Simulation summary

PBEsol run on MgO, slab cut parallel to the (110) plane, t ≈ 10 Å, outermost Mg atoms replaced with Ni finished: mean nearest-neighbour distance = 2.035 Å, thickness between the outermost atoms = 8.797 Å, distance from a substituted site to the nearest host atom in the film = 1.986 Å
PBEsol run on half-Heusler YNiBi, (110) facet, 11.3-Å-thick slab finished: mean nearest-neighbour distance = 2.678 Å, distance between the top and bottom atomic planes of the slab = 9.379 Å, shortest nearest-neighbor distance = 2.550 Å
r2SCAN run on InGaS3 in C2/m, (001) surface, 14.0 Å film finished: mean nearest-neighbour distance = 2.343 Å, distance between the top and bottom atomic planes of the slab = 13.30 Å, shortest nearest-neighbor distance = 2.263 Å
PBEsol run on LiNiOS in P3m1, (11-20) facet, 6.0-Å-thick slab finished: mean nearest-neighbour distance = 1.926 Å, distance between the top and bottom atomic planes of the slab = 5.336 Å, shortest nearest-neighbor distance = 1.851 Å
PBE run on eta-AuSn4 in Ccce, (001) surface, 6.7 Å film finished: mean nearest-neighbour distance = 2.736 Å, distance between the top and bottom atomic planes of the slab = 4.904 Å, shortest nearest-neighbor distance = 2.721 Å
PBEsol run on HgSbSeS2, freestanding sheet finished: mean nearest-neighbour distance = 2.415 Å, thickness between the outermost atoms = 5.315 Å, a-axis lattice constant = 6.474 Å, cell length b = 6.519 Å, mean nearest-neighbour (NN) separation for sulfur = 2.373 Å, mean nearest-neighbour (NN) separation for selenium = 2.476 Å
PBEsol run on VSiC2 in R3m, (11-20) surface, 4.6 Å film finished: mean nearest-neighbour distance = 1.837 Å, distance between the top and bottom atomic planes of the slab = 3.173 Å, shortest nearest-neighbor distance = 1.801 Å
PBEsol run on B2 RhIn, (110) facet, 6.8-Å-thick slab finished: mean nearest-neighbour distance = 2.712 Å, distance between the top and bottom atomic planes of the slab = 4.776 Å, shortest nearest-neighbor distance = 2.652 Å
r2SCAN run on CdHg4S5 in Imm2, (100) facet, 4.2-Å-thick slab finished: mean nearest-neighbour distance = 2.472 Å, distance between the top and bottom atomic planes of the slab = 2.481 Å, shortest nearest-neighbor distance = 2.471 Å
PBEsol run on SrInAl2Sb in P3m1, (11-20) facet, 9.0-Å-thick slab finished: mean nearest-neighbour distance = 2.872 Å, distance between the top and bottom atomic planes of the slab = 7.133 Å, shortest nearest-neighbor distance = 2.743 Å
r2SCAN run on Hf3ZrTi2N6 in C2/m, (100) facet, 4.7-Å-thick slab finished: mean nearest-neighbour distance = 2.140 Å, distance between the top and bottom atomic planes of the slab = 3.147 Å, shortest nearest-neighbor distance = 2.057 Å
PBE+D3(BJ) run on WMo2S3Se3 in Cm, freestanding sheet, 2-layer-thick film finished: mean nearest-neighbour distance = 2.443 Å, thickness between the outermost atoms = 9.694 Å, mean interlayer spacing ⟨d⟩ = 6.259 Å
PBEsol run on Ca2SbCl in P3m1, (11-20) facet, 6.9-Å-thick slab finished: mean nearest-neighbour distance = 2.794 Å, distance between the top and bottom atomic planes of the slab = 4.932 Å, shortest nearest-neighbor distance = 2.664 Å
PBE run on LaAsO3 in P2_1/m, (001) facet, 12.1-Å-thick slab finished: mean nearest-neighbour distance = 1.948 Å, distance between the top and bottom atomic planes of the slab = 10.51 Å, shortest nearest-neighbor distance = 1.780 Å
PBE run on MgHf2O5 in Cmcm, (001) facet, 5.2-Å-thick slab finished: mean nearest-neighbour distance = 1.936 Å, distance between the top and bottom atomic planes of the slab = 4.378 Å, shortest nearest-neighbor distance = 1.844 Å
PBEsol run on CoNi2Al3 in P2_1/m, (010) facet, 6.0-Å-thick slab finished: mean nearest-neighbour distance = 2.419 Å, distance between the top and bottom atomic planes of the slab = 4.284 Å, shortest nearest-neighbor distance = 2.368 Å